First-principles data

[r2SCAN] Cs₂UO₄ in I4/mmm, #139: volume = 20.7 Å³ per atom
[r2SCAN] Li₂O₂ in Pnma, #62: net moment = 0.00 μB per atom